- HfRuIrAl (F-43m): r2SCAN per-atom electron population of the occupied Hf(5d) states 2.9, DOS-weighted average of E − E<sub>VBM</sub> over occupied Hf 5d states -3.69 eV, per-atom electron population of the occupied Ru(4d) states 7.5, DOS-weighted average of E − E<sub>VBM</sub> over occupied Ru 4d states -2.78 eV, per-atom electron population of the occupied Ir(5d) states 8.0, DOS-weighted average of E − E<sub>VBM</sub> over occupied Ir 5d states -3.73 eV